Calculated properties

N in a subsurface interstitial site of stepped Ir(211), N coverage 5.5 atoms/nm² (4 per cell), most weakly bound atom at its most stable subsurface site within 2.15 Å of the surface, the rest staying adsorbed
functional: r²SCAN+rVV10 on rescaled rev-vdW-DF2 geometries
remark: the same calculation in rev-vdW-DF2 missed its lab check on pure metals; reference state: metastable, as a structure with two adatoms bonded lies lower
energy relative to N on the surface: 1.73 eV